Simulation summary

- F–Si(100)(2×1) with one Si–F bond per dimer atom, C atom (in C4F5; bonded to 2 C and F) of reacted hexafluorobutadiene (split into C4F5 (on Si) and F (on Si)), adsorbed at a surface density of 0.85 × 10¹⁴ per cm²: r2SCAN+rVV10 (remark: other products may be lower) shortest C–C bond 1.33 Å, maximum bond distance r_max(C–C) 1.45 Å, r(C-F) 1.35 Å, height along the surface normal, measured from the adsorbate-free slab's topmost heavy atom 1.2 Å